According to DD-PBE0 on HSE06 geometries, the N–Sc complex (N$_{\mathrm{i}}$–Sc$_{\mathrm{Al}}$) in w-AlN (q = 0, S = 1/2, approximate Cs symmetry) has a N↑ − N↓ summed over all Al atoms of 0.09 electrons, a N↑ − N↓ summed over all N atoms of 0.93 electrons and a N↑ − N↓ summed over all Sc atoms of -0.01 electrons.